Simulation summary

Formula  Symmetry  Method  Result
tetragonal CoPt12Sn3  P4/mmm  r²SCAN  elastic tensor component C11 307 GPa; elastic tensor component C12 186 GPa; elastic tensor component C13 187 GPa; elastic tensor component C33 299 GPa; elastic tensor component C44 78.0 GPa; elastic tensor component C66 79.9 GPa
rhombohedral InP2S6  R3  r²SCAN+rVV10  V/N 22.7 A^3/atom